orthorhombic Pb₂PdF₆ [Cmce, orthorhombic] was studied in r2SCAN, where its heat of formation equals -2.2 eV atom⁻¹.
monoclinic Na₂NpTiS₄ [P2/m, monoclinic] was studied in r2SCAN, where its heat of formation equals -1.7 eV atom⁻¹.
Within r2SCAN, VCr2Pd9 [P4/mmm] is found to have a heat of formation of -0.2 eV atom⁻¹.
Within r2SCAN+rVV10, triclinic C₅H₂₂B₁₁NSn [P1̄, triclinic] is found to have a heat of formation of -0.1 eV atom⁻¹.
tetragonal Sc₅NiRh₄ [P4/mmm, tetragonal] was studied in r2SCAN, where its heat of formation equals -0.9 eV atom⁻¹.
hexagonal Ca₃AuAl₃Ge₂ [P6̄2m, hexagonal] was studied in r2SCAN, where its heat of formation equals -0.7 eV atom⁻¹.
MgRhAu [Cm] was studied in r2SCAN, where its heat of formation equals -0.4 eV atom⁻¹.
K3SbI6 [P21/c] was studied in r2SCAN+rVV10, where its heat of formation equals -1.2 eV atom⁻¹.
triclinic CaFe₂NpO₆ [P1, triclinic] was studied in r2SCAN+U, where its heat of formation equals -2.5 eV atom⁻¹.
monoclinic Rb₃ScCr₂Se₆ [C2/m, monoclinic] was studied in r2SCAN+rVV10, where its heat of formation equals -1.3 eV atom⁻¹.
monoclinic CuPaBO₅ [C2/c, monoclinic] was studied in r2SCAN, where its heat of formation equals -2.6 eV atom⁻¹.
K2PdH4 [I4/mmm] was studied in r2SCAN, where its heat of formation equals -0.4 eV atom⁻¹.
orthorhombic Ni₅Ru [Pmmn, orthorhombic] was studied in r2SCAN, where its heat of formation equals 0.1 eV atom⁻¹.
Within r2SCAN+rVV10, tetragonal La₅SnTe₄ [I4/m, tetragonal] is found to have a heat of formation of -1.7 eV atom⁻¹.
ScTi3Ir4 [P4/mmm] was studied in r2SCAN, where its heat of formation equals -1.0 eV atom⁻¹.
Nb4Ir5Sb5 [I-4] was studied in r2SCAN, where its heat of formation equals -0.6 eV atom⁻¹.